First-principles data

a collision-limit estimate on r2SCAN-D4//PBE0-D3(BJ) with Lindemann falloff run on gas-phase reaction Ir(acac)(cod) → Ir(acac) + cod, acac: acetylacetonate, cod: 1,5-cyclooctadiene (remark: not checked against measurements) finished: log10 of the upper limit to the rate constant in s⁻¹ at 300 °C in 100 Pa of N2 = -24.2
rev-vdW-DF2 run on CH3CH2CH2C adsorbed on Al/Ir-terminated IrAl(110) finished: d_min(C–Ir), adsorbate C to surface Ir = 1.98 Å, maximum C–C bond distance in the adsorbate = 1.54 Å